First-principles data

compound & space group & method & result \\
\hline
monoclinic Th$_{2}$BaS$_{5}$ & P2$_{1}$/c, no. 14 & r²SCAN+rVV10 & elastic constant C$_{44}$ 34.8 GPa; elastic constant C$_{55}$ 38.5 GPa; elastic constant C$_{66}$ 44.2 GPa; elastic constant C$_{15}$ 0.8 GPa; elastic constant C$_{25}$ 1.4 GPa; elastic constant C$_{35}$ 1.8 GPa \\
Nb6AlTe & Pm-3 & r²SCAN & density of states at the Fermi level 1.27 per eV per atom \\
monoclinic BiBa$_{4}$PBr$_{2}$ & P2/m, no. 10 & r²SCAN+rVV10 & shortest Ba–P distance 3.21 Å; shortest Ba–Bi distance 3.38 Å; shortest Ba–Br distance 3.45 Å \\
tetragonal Pu$_{2}$N$_{2}$Te & I4/mmm, no. 139 & r²SCAN & ρ × λ (worst axis) 136 ×10⁻¹⁶ Ω m²; transport spin polarization 100 % \\
monoclinic AuRhBa$_{3}$ & P2$_{1}$/m, no. 11 & r²SCAN & interband contribution to ε$_{2}$ at 3 eV 7.6; interband contribution to ε$_{2}$ at 5 eV 3.3 \\
monoclinic Ga$_{2}$Cd$_{3}$Te$_{6}$ & C2, no. 5 & r²SCAN+rVV10 & average atomic basin volume of cadmium from Bader analysis 24.4 Å^3; average atomic basin volume of gallium from Bader analysis 18.2 Å^3; average atomic basin volume of tellurium from Bader analysis 41.9 Å^3 \\
orthorhombic Zn$_{2}$Au$_{3}$Ba & Cmcm, no. 63 & r²SCAN & shortest Au–Zn distance 2.59 Å; shortest Ba–Au distance 3.41 Å \\
rhombohedral BiCm$_{3}$Sn$_{4}$O$_{14}$ & R-3m, no. 166 & r²SCAN shifted to the HSE06 gap & refractive index n (λ → ∞) 2.06; optical dielectric constant 4.25; refractive index at a wavelength of 589 nm 2.10; birefringence in the long-wavelength limit 0.018; birefringence at a wavelength of 589 nm 0.021; Abbe's number 35 \\